Simulation summary

| crystal | system | functional | remark | Voronoi cell volume of the H solute [Å³] |
|---|---|---|---|---|
| H at the coincidence interface of Ir(111) with β-Si3N4(0001) | most stable site, one solute atom per 1.60 nm², matched at 25:3 surface cells, rotated by 30°, Si3N4 strained by 3.2% and 3.2% | r²SCAN | an idealized interface, with no sites tried inside the Si3N4 | 13.4 |